First-principles data

According to DFT (r2SCAN), HgZn2WN4 (Pmn21) has a magnetic moment per atom of 0.00 Bohr magnetons per atom.

At the DFT (r2SCAN) level, NaTiVO₄ (P2₁/m) shows a magnetic moment per atom of 0.00 Bohr magnetons per atom.

At the DFT (PBE) level, CsAgCl₂ (Cmcm) shows a magnetic moment per atom of 0.00 Bohr magnetons per atom.

At the DFT (r2SCAN) level, lanthanum cobaltate (Pnma) shows a magnetic moment per atom of 0.00 Bohr magnetons per atom. As measured, LaCoO3 (perovskite, pseudocubic) has a saturation moment per atom of 0.7 μB (10 K, per Co, at 25 kOe in plane; epitaxial film, tensile-strained on SrTiO3/Si(100), SQUID magnetometry).

At the r2SCAN+rVV10 level, Y₂SnSe₅ (C2/c) shows a magnetic moment per atom of 0.00 Bohr magnetons per atom.

At the r2SCAN+rVV10 level, ReMn2CuH6 (Fm-3m) shows a magnetic moment per atom of 0.00 Bohr magnetons per atom.

According to DFT (r2SCAN), Fr2GeH6 (P63mc) has a magnetic moment per atom of 0.00 Bohr magnetons per atom.

At the hybrid DFT (HSE06) level, NaMgF3 (Pm-3m) shows a magnetic moment per atom of 0.00 Bohr magnetons per atom.

At the r2SCAN+rVV10 level, BiGaO₃ (Cm) shows a magnetic moment per atom of 0.00 Bohr magnetons per atom.

According to DFT (r2SCAN), CsNaCdTe₂ (I4̄m2) has a magnetic moment per atom of 0.00 Bohr magnetons per atom.

According to DFT (r2SCAN), RbCuNi₂S₄ (Cmmm) has a magnetic moment per atom of 0.00 Bohr magnetons per atom.

According to DFT (r2SCAN), NaMnAs (P4/nmm) has a magnetic moment per atom of 0.00 Bohr magnetons per atom.

At the DFT (PBE) level, YIrSi (P2₁3) shows a magnetic moment per atom of 0.00 Bohr magnetons per atom.

At the r2SCAN+rVV10 level, SrCuO₂Br (Cmcm) shows a magnetic moment per atom of 0.00 Bohr magnetons per atom.

At the rev-vdW-DF2 level, PbGeBr₆ (R3̄) shows a magnetic moment per atom of 0.00 Bohr magnetons per atom.

At the r2SCAN+rVV10 level, BiAu₃I₆ (P312) shows a magnetic moment per atom of 0.00 Bohr magnetons per atom.

At the DFT (r2SCAN) level, potassium ozonide (P2₁) shows a magnetic moment per atom of 0.00 Bohr magnetons per atom.

At the DFT (r2SCAN) level, RbBiHf₂O₆ (Pmc2₁) shows a magnetic moment per atom of 0.00 Bohr magnetons per atom.

According to r2SCAN+rVV10, RaBaPb (Pnma) has a magnetic moment per atom of 0.00 Bohr magnetons per atom.

According to r2SCAN+rVV10, CsFeSeS (C2/m) has a magnetic moment per atom of 0.00 Bohr magnetons per atom.

According to DFT (r2SCAN), Y2CoGe4 (Amm2) has a magnetic moment per atom of 0.00 Bohr magnetons per atom.

At the DFT (r2SCAN) level, TlInO₂F₂ (F222) shows a magnetic moment per atom of 0.00 Bohr magnetons per atom.

According to r2SCAN+U, Li₂NiW₂O₈ (P1̄) has a magnetic moment per atom of 0.00 Bohr magnetons per atom.

According to HSEsol, NaSnN (P6₃mc) has a magnetic moment per atom of 0.00 Bohr magnetons per atom.